First-principles data

Crystal	Symmetry	System	Functional	Remark	Result	measured
B1 Mn2 Rh6(111) slab	Fm$\bar{3}$m, #225	slab thickness = 17.9 Å	DFT-PBEsol	-	surface energy 2.37 J/m2	-
Al3Ga2N3As2	C2	-	DFT-PBEsol	-	volume 14.7 Å³/atom	-
Al2 Co2 Ge1	P$\bar{3}$m1, #164	neutral interstitial Co, calculated in a cell of 30 atoms	DFT-r2SCAN	-	largest host-atom relaxation distance 0.131 Å	-
Al1 Au1 Ca1	Pnma, #62	neutral Al on the Ca site, calculated in a cell of 24 atoms	HLE17	-	near-Fermi-level density of states (DOS, window half-width ≈ 0.4 eV) 0.446 states/eV per atom	-
delta-tungsten mononitride	-	La-for-W substitution, substituted fraction x = 1/18	vdW-DF2	-	near-Fermi-level density of states (DOS, window half-width ≈ 0.4 eV) 0.269 states/eV per atom	-
orthorhombic TlO4Cl	Pnma	(001) surface, 7.5 Å film	HSEsol+SOC	-	calculated VBM–CBM gap 5.94 eV	-
Bi4O7	P-1	-	DFT-PBEsol	-	energy at which optical absorption first reaches 10 per micrometre 1.855 eV; R at 589 nm 25.86 %; refractive index at 589 nm 2.872; optical constant k at λ = 589 nm 0.709; refractive index at 193 nm 2.180; optical constant k at λ = 193 nm 1.786	-
Al2 Ni2 Sc1(100) slab	P4/nmm, #129	slab thickness = 3.8 Å	DFT-PBEsol	-	near-Fermi-level density of states (DOS, window half-width ≈ 0.2 eV) 0.703 states/eV per atom	-
Cd4 Mg1 S2 Se3	Cm, #8	-	B3PW91	-	calculated largest spacing between adjacent energy levels near the Fermi level 2.155 eV; calculated energy gap between occupied and unoccupied states 2.155 eV	-
VMo2TaS8	P-6m2	neutral S vacancy (site 1 of 4), 36-atom cell, from the pure elements	r2SCAN+D3(BJ)	doubtful: it includes the strain energy of another functional's geometry	defect formation energy 3.36 eV	-
Ca2LaAl9	R-3m	Mg substituting for Ca, 1 in 8	DFT-HSE06	-	near-Fermi-level density of states (DOS, window half-width ≈ 0.4 eV) 0.364 states/eV per atom	-
O8 Sr1 V3(100) slab	C2/m, #12	slab thickness = 8.6 Å	r2SCAN+rVV10	-	net magnetic moment μ 0.08 μ_B/atom	-
Sb4S3Te3	P2/m	sheet, 2 layers	rMS-RPBEl	doubtful: the cells may differ in a second way, such as a distortion that only some of them made, so their differences needn't come from the stated change	electron affinity 4.67 eV	-
B1 Ga1 Mn1	Cmmm, #65	-	CHGNet 0.3.0 (machine-learned potential)	-	volume 11.5 Å³/atom	-
orthorhombic iron disilicide	-	-	MS-B86bl	-	formation enthalpy -0.35 eV/atom	formation enthalpy -19.4 kcal/mol (β-lebeauite, 298 K)
Fe1 Ni1 Sn2 V2	I$\bar{4}$2d, #122	neutral vacant Ni site, calculated in a cell of 24 atoms	DFT-PBEsol	-	average outward displacement of the defect's nearest neighbors -0.060 Å; largest host-atom relaxation distance 0.292 Å	-
hexagonal perovskite NaBa$_3$Ru$_2$O$_9$	-	Sb-for-Ru substitution, substituted fraction x = 1/4	DFT-r2SCAN	not the ground state; doubtful	total spin moment per cell 7 Bohr magnetons	-
Co4 Ge6 Hf1(001) slab	I$\bar{4}$2m, #121	slab thickness = 12.8 Å	DFT-HSE06	-	near-Fermi-level density of states (DOS, window half-width ≈ 0.2 eV) 0.291 states/eV per atom	-
Hf4SbAs2P	P-6m2	Ga substituting for Sb, 1 in 4	DFT-r2SCAN	doubtful	energy of substitution 0.82 eV	-
Cu4 Pd1 Ta1	F$\bar{4}$3m, #216	neutral Pd on the Ta site, calculated in a cell of 24 atoms	r2SCAN+SOC	-	near-Fermi-level density of states (DOS, window half-width ≈ 0.4 eV) 0.445 states/eV per atom	-
Mg2 P4 Si1 Sn1	I$\bar{4}$, #82	Ga-for-Sn substitution, substituted fraction x = 1/8	DFT (LDA)	doubtful: it includes the strain energy of another functional's geometry	energy of substitution 0.43 eV	-
Al1 Mg1 Ni1 Pt1	F$\bar{4}$3m, #216	-	WC	-	near-Fermi-level density of states (DOS, window half-width ≈ 0.4 eV) 0.491 states/eV per atom	-
GeSb3	R-3m	-	DFT-HSE06	-	volume 28.8 Å³/atom	-
Al1 Ce2 Ru2(110) slab	Cmce, #64	slab thickness = 10.1 Å	HSEsol	-	workfunction 3.22 eV	-